[r2SCAN+rVV10] C4H14F2N2O10P2U2 in P-1, no. 2: square root of the per-axis mean-square displacement (MSD) of F at 298 K = 0.144 Å
[HSE06+SOC] Ba2Zr3O8 in C2/m, holes: Seebeck coefficient α for a doping density of 1e+18/cm³ at 900 K = 848 μV K⁻¹, Seebeck coefficient α for a doping density of 1e+19/cm³ at 900 K = 650 μV K⁻¹, Seebeck coefficient α for a doping density of 1e+20/cm³ at 900 K = 451 μV K⁻¹, Seebeck coefficient α for a doping density of 1e+21/cm³ at 900 K = 253 μV K⁻¹
[r2SCAN] Cl2ErO3RbSe in P21/c, no. 14: highest lattice vibrational frequency = 869 cm⁻¹, highest zone-centre LO frequency = 869 cm⁻¹, first moment of the normalized phonon density of states = 254 cm⁻¹, Debye temperature θ_D from the average phonon frequency = 488 K, width of the largest phonon bandgap = 137 cm⁻¹, zero-point energy = 47.3 meV per atom
[r2SCAN] Li2PdGa in F-43m: lattice vibrational free energy at 50 K = 43 meV per atom, lattice vibrational free energy at 100 K = 40 meV per atom, lattice vibrational free energy at 200 K = 25 meV per atom, lattice vibrational free energy at 298 K = 0.0 meV per atom, lattice vibrational free energy at 600 K = -117 meV per atom, lattice vibrational free energy at 1000 K = -330 meV per atom
[HSE06+SOC] B3LiS6Sr in Cc, no. 9, p-type carriers: Seebeck coefficient α for a doping density of 1e+18/cm³ at 300 K = 655 μV K⁻¹, Seebeck coefficient α for a doping density of 1e+19/cm³ at 300 K = 457 μV K⁻¹, Seebeck coefficient α for a doping density of 1e+20/cm³ at 300 K = 263 μV K⁻¹, Seebeck coefficient α for a doping density of 1e+21/cm³ at 300 K = 82 μV K⁻¹
[r2SCAN+SOC] AgIn2PSe2 in I-4m2, no. 119 (remark: The undoped crystal's own electrons and holes change the coefficient by 10 μV/K or more up to 10¹⁹ per cm³ at 600 K and up to 10¹⁹ at 900 K, and the second set's often at heavier doping and lower temperature too. Those values, of which some even have their sign reversed, hang on the gap, and on giving electrons and holes the same relaxation time. r2SCAN usually makes a gap too narrow. HSE06 gives these bands a gap of 0.81 eV): intrinsic Seebeck coefficient at 300 K with DOS scattering = -530 μV K⁻¹, intrinsic Seebeck coefficient at 600 K with DOS scattering = -240 μV K⁻¹, intrinsic Seebeck coefficient at 900 K with DOS scattering = -150 μV K⁻¹
[r2SCAN+rVV10] As2BaCa in P-6m2, no. 187, calculated at 600 K: lattice contribution to the thermal conductivity = 2.1 W m-1 K-1, lattice thermal conductivity without isotope scattering = 2.1 W m-1 K-1, κ_lat (grain size 100 nm) = 1.7 W m-1 K-1, thermal diffusivity of the lattice = 1.6 mm²/s, isochoric heat capacity per unit volume = 1.32 MJ/(m³ K), heat-capacity-weighted anharmonic linewidth (% of frequency) = 4.6
[r2SCAN] As6O11Sr2 in P1, no. 1: index of refraction (polarization at polar angle 12° from z, azimuth 64° from x) = 1.812, index of refraction (polarization at polar angle 86° from z, azimuth −47° from x) = 1.944, index of refraction (polarization at polar angle 78° from z, azimuth −138° from x) = 1.988